DFT results

With r2SCAN meta-GGA, we obtain for InGaAl2O6 (R-3) (-0.5% uniaxial strain along [0001]) a theoretical minimum direct band gap of 4.211 eV. Calculations on trigonal AuGeAs (P3m1) with r2SCAN meta-GGA yield a lowest zone-centre optic mode frequency (negative when imaginary) of 105.9 cm^-1. With HSE06 hybrid DFT, we obtain for monoclinic ordered Y₂Hf₀.₅Zr₀.₅N₃ (C2/m) (remark: without LO-TO splitting) a maximum zone-center phonon frequency (no LO-TO splitting) of 583 cm^-1. With RS-DDH, we obtain for trigonal ZrSi₄C₅ (P3m1) (using the TiSi₄C₅ cell parameters) a theoretical minimum direct band gap of 1.589 eV. Calculations on rhombohedral Ta₃Mo₄ (R3̄m) with PET-OMAD-S (machine-learned potential) (remark: without LO-TO splitting) yield a maximum zone-center phonon frequency (no LO-TO splitting) of 242 cm^-1. With r2SCAN meta-GGA, we obtain for Ca2Bi2O7 (C2/m) a volume of 17.4 Å3/atom. With DFT (PBEsol), we obtain for rhombohedral ZnAlPSe (R3m) ((0001)-plane biaxial strain: +1.6%) a strain-induced change in total energy of 4.817 meV per atom and a ⟨σ_∥⟩ (tension positive) of 2.437 GPa. With PBE0-1/3, we obtain for tetragonal ordered Cd₀.₅Zn₀.₅SnAs₂ (I4̄) (at 4.5 gigapascals) a theoretical bandgap of 1.94 eV. Calculations on tetragonal BaAg₂Sn₂ (I4/mmm) (biaxially strained by +1.5% in the (100) plane, cell otherwise fixed) with r2SCAN meta-GGA yield a density of states within about 0.2 eV of the Fermi energy of 0.368 states/eV per atom, a strain-induced change in total energy of 4.879 meV per atom and a ⟨σ_∥⟩ (tension positive) of 1.841 GPa. Calculations on monoclinic Cu₂CdSiSeTe₃ (Cm) with DFT-LDA yield a volume of 25.6 Å3/atom. With DFT-LDA, we obtain for tetragonal TaRh₂Cu (P4/mmm) a density of states within about 0.2 eV of the Fermi energy of 0.168 states/eV per atom and a Fermi-surface average of v_F of 5.640 10⁵ m/s. Calculations on monoclinic TaNbV₃ (Cm) (at 9 gigapascals) with SevenNet-0 (machine-learned potential) yield a volume of 14.9 Å3/atom. With DFT (PBEsol), we obtain for tetragonal TlHI₂ (I4/mcm) an incompressibility of 16 GPa. With HISS, we obtain for CoIn (Pm-3m) a theoretical bandgap of 0.00 eV. With DFT-LDA, we obtain for tetragonal SrMnCoP₂ (I4̄m2) a density of states within about 0.2 eV of the Fermi energy of 0.498 states/eV per atom. Calculations on orthorhombic Al₅N₂P₂As (Imm2) with r2SCAN meta-GGA yield an a of 3.630 Å, a unit-cell edge length b of 3.631 Å, a unit-cell edge length c of 24.37 Å, a density ρ of 3.099 g cm⁻³ and a nearest-neighbor distance averaged over all atoms of 2.162 Å.